DFT results

According to rev-vdW-DF2, rhombohedral PdSnBr₆ (space group R3, rhombohedral) has a density of 4.80 g/cm³ and an energy above competing phases of 82 meV/atom.